Calculated properties

* ordered ZnSi₀.₇₅Ge₀.₂₅N₂ [P1], at 6 GPa: DFT-PBEsol minimum optical phonon frequency ω_min at the Γ point (imaginary modes negative) 136.7 cm-1, one-third of the trace of the high-frequency dielectric tensor 5.308, n_avg (long-wavelength limit, mean over directions) 2.304
* PdPb₂ [I4/mcm]: hybrid DFT (HSE06) calculated bandgap 0.00 eV; vs experiment: band gap = 0 eV (C16, a metal, no gap)
* Cu₂YGaS₄ [I4̄]: MACE-MPA-0 (machine-learned potential) cell volume per atom 21.3 Å³/atom
* MnGa [Cmcm]: PBEsol+DMFT max. long-lived d moment (PM state) 3.142 Bohr magnetons, largest instantaneous d-shell magnetic moment 3.385 Bohr magnetons
* Ga2PSb [Pmn21]: DFT-PBEsol (remark: without LO-TO splitting) top zone-centre optical mode 348 cm-1
* Cd4Zn3S5Te2 [R3m], -0.5% biaxial strain in the (0001) plane: HISS calculated minimum direct band gap 0.785 eV, strain energy Es 0.435 meV atom⁻¹, mean in-plane stress σ∥ (positive = tensile) -0.547 GPa
* AlIn₃N₂PAs [P1], [001] axis strained uniaxially by -1%: M08-SO calculated minimum direct band gap 2.955 eV
* η-AuSn4 [Ccce], -3% uniaxial strain along [100]: DFT-PBEsol average DOS within approximately ±0.2 eV of the Fermi level 0.423 states/eV per atom, axial stress under uniaxial loading (tensile positive) -2.287 GPa
* bcc tellurium hexafluoride [Im3̄m]: HSE06+D3 (remark: doubtful: two programs disagree under rev-vdW-DF2) cell volume per atom 18.3 Å³/atom
* NbRuCo2 [P4/mmm]: DFT-PBEsol cell volume per atom 12.5 Å³/atom
* ordered BSi₁.₅Ge₀.₅P [C2]: DFT-PBEsol cell volume per atom 15.5 Å³/atom
* La2Sc4InGa5 [I4/mmm]: r2SCAN+SOC average DOS within approximately ±0.4 eV of the Fermi level 0.544 states/eV per atom, ΔH_mix relative to LaSc₂In₃ (P4/mmm) and LaSc₂Ga₃ (P4/mmm) 13.89 meV atom⁻¹
* RbTlGe₂Cl₆ [R3]: DFT-PBEsol electron band mass 0.50 m_0
* ordered Zn₀.₅Cd₀.₅GeAs₂ [I4̄]: DFT (r2SCAN) minimum optical phonon frequency ω_min at the Γ point (imaginary modes negative) 58.40 cm-1, mean κ_lat (T = 300 K) 10.27 W/m-K, κ_lat ⊥ c at room temperature 10.30 W/m-K, lattice thermal conductivity in the c direction at room temperature 10.20 W/m-K, average κL at room temperature (isotopically pure) 10.46 W/m-K
* ordered Ga₀.₅Al₀.₅Sb [Pmm2]: DFT-PBEsol (remark: without LO-TO splitting) top zone-centre optical mode 324 cm-1
* ordered Cd₀.₂Mg₀.₈S₀.₈Se₀.₂ [I4̄m2]: DFT-PBEsol bulk modulus B0 56 GPa